Computed values

r2SCAN+SOC gives Ti5WRe4 (P4/mmm) (at 4 GPa) a mean atomic volume of 14.9 A^3/atom.
GGA-PBEsol predicts that MnB₄ (Immm) (ε_biax = +2.4% in the (100) plane) has a net magnetization of 0.11 Bohr magnetons per atom.
r²SCAN gives Zr₅HfC₆ (C2/m) (ε_biax = +0.75% in the (100) plane) a mean atomic volume of 13.1 A^3/atom.
GGA-PBEsol predicts that W₅Ta₄ (P3̄m1) has a min. optical phonon freq. at Γ (imag. as negative) of 105.4 1/cm.
SCAN gives Cu2Ni3Sn2 (C2/m) (at 3 GPa) a calculated band gap of 0.00 eV.
GGA-PBEsol gives Cu₃Ag₂Co₂ (R3m) (9 GPa) an electronic DOS in a window of about ±0.2 eV centered on the Fermi energy of 0.764 states/eV per atom, a spin polarisation in the vicinity of the Fermi level of -59.61 % and a maximum local spin moment of 1.576 μB.
r²SCAN predicts that In₂IrCa (Cmcm) has an electronic DOS in a window of about ±0.2 eV centered on the Fermi energy of 0.452 states/eV per atom.
WC gives LuVAsO (Pmma) a maximum local spin moment of 2.349 μB.
GFN1-xTB (tight binding) predicts that 1T-NbSe₂ has an incompressibility of 71 GPa. When NbSe2 (P63/mmc) is measured, the bulk modulus is 41 GPa.
GGA-PBEsol predicts that Co2NiAl (P4/mmm) has an electronic DOS in a window of about ±0.2 eV centered on the Fermi energy of 1.220 states/eV per atom, an average v_F of 1.826 10⁵ m/s, a spin polarisation in the vicinity of the Fermi level of -73.06 % and a maximum local spin moment of 1.333 μB.
LDA predicts that GeSe3 (P21/m) has an electronic DOS in a window of about ±0.2 eV centered on the Fermi energy of 0.073 states/eV per atom.
GGA-PBEsol predicts that Zn2LaBiO6 (R-3) has a calculated minimum vertical band gap of 1.712 eV.
MACE-MPA-0 (machine-learned potential) predicts that BaCuZn3 (Pm-3m) has a mean atomic volume of 23.0 A^3/atom.
PET-OMat-S (machine-learned potential) predicts that ordered PbS₀.₁₂₅Se₀.₈₇₅ (P6̄m2) has an E_f of -0.49 eV atom⁻¹.
MS-B86bl predicts that CuHf₃ (P4/mmm) has an electronic DOS in a window of about ±0.2 eV centered on the Fermi energy of 0.833 states/eV per atom and an average v_F of 2.890 10⁵ m/s.
r²SCAN predicts that UK₂F₆ (P6̄2m) has an elastic modulus C44 of 18.80 GPa, a maximum local spin moment of 1.699 μB, a polycrystalline Poisson's ratio ν (Hill average) of 0.304, a polycrystalline longitudinal sound velocity of 4.024 km/s, a transverse sound velocity v_t of the polycrystalline aggregate of 2.137 km/s and a θ_D from elastic constants of 286.4 K.
SevenNet-0 (machine-learned potential) predicts that NbWSi₄C₆ (P3m1) (remark: without LO-TO splitting) has an ω_max(Γ) of 825 1/cm.
PBEsol+DMFT gives FeMnTi₂ (Pm3̄m) a maximum dynamically screened moment of a d shell in the paramagnetic state of 0.474 μB, a largest unscreened (instantaneous) d-shell local moment of 1.935 μB and an effective mass enhancement of 1.389.
BEEF-vdW predicts that β-V₂O₅ (P2₁/m) (remark: doubtful: it includes the strain energy of another functional's geometry) has an E_f of -2.26 eV atom⁻¹. In the lab, V2O5 (Pmmn) shows a formation enthalpy of -373 kcal/mol, or -2.31 eV/atom (298 K).
GGA-PBEsol gives Os₃Ge (Pm3̄m) (lattice fixed to that of Fe₃Ge) an electronic DOS in a window of about ±0.2 eV centered on the Fermi energy of 1.306 states/eV per atom and an average v_F of 3.660 10⁵ m/s.
GGA-PBEsol gives ordered Cs₁.₅Rb₀.₅Se (I4̄2d) (remark: doubtful) a direction-averaged hole mass m_h (harmonic mean) of 2.293 m_0.
HSE predicts that ordered Cd₀.₂₅Hg₀.₅Zn₀.₂₅S (P3m1) has a calculated band gap of 1.14 eV.
MS2 gives C10H12N2O8Te2 (P-1) a calculated minimum vertical band gap of 2.943 eV.
GGA-PBEsol predicts that ordered Ba₁.₅Sr₀.₅GeO₃ (P3̄m1) has an average electron effective mass of 0.72 m_0.